DFT results

formula & case & functional & remark & ¹³⁹La isotropic hyperfine coupling constant [MHz] & anisotropic ¹³⁹La hyperfine coupling constant b (A∥ = a + 2b) [MHz] \\
\hline
hexagonal La2O3 & germanium substitutional on lanthanum complexed with a nitrogen substitutional on oxygen (Ge_La–N_O), charge +3, spin 1/2, on the O site with 4 La at a mean 2.39 Å, about C1 symmetry, nucleus: La with 7 O at 2.32 to 2.85 Å and 1 N at 2.86 Å, 2.86 Å from the atom with the most spin & r2SCAN on HSE06 geometries & the isotropic part lacks core polarization & -13.8 & 3.17 \\